First-principles data

With DFT (r2SCAN), we obtain for cubic Fe7N2Rh (Fm-3m) a magnetic moment of 2.01 Bohr magnetons per atom.